Calculated properties

When MnIrCl6 (C2) is calculated with DFT-LDA (remark: doubtful: it includes the strain energy of another functional's geometry), the formation energy from the elements is -0.9 eV/atom. We ran r²SCAN on Hf7NbIn4 (Cm) and found that its formation energy from the elements is -0.2 eV/atom. When a free-standing 2D crystal of Sb4SSeTe4 (Cm) (1 layer) is calculated with rev-vdW-DF2, the formation energy from the elements is -0.1 eV/atom. When CsRbAg6Te4 (C2/m) is calculated with SCAN+rVV10, the formation energy from the elements is -0.4 eV/atom.